First-principles data

Crystal; Symmetry; Case; Theory; Remark; Result
Lu4Ag2LiCuS8; Cm; -2.25% biaxial strain in the (001) plane, other dimensions held; PBEsol+D3(BJ); -; hole eff. mass (directional harmonic avg.) 0.428 m0
ZrSiC2; Cm; -; PBE; -; hole eff. mass (directional harmonic avg.) 1.625 m0
GeF2; P212121; +1% biaxial strain in the (100) plane; rev-vdW-DF2; -; "hole eff. mass (directional harmonic avg.) 2.442 m0; E(ε) − E(0) 0.024 meV per atom; average of the two in-plane principal stresses (tension taken as positive) 0.317 GPa"
Sc6InN7; Immm; -1.5% uniaxial strain along [010]; AM05; doubtful: the gap is so narrow that the bands may be inverted; hole eff. mass (directional harmonic avg.) 0.398 m0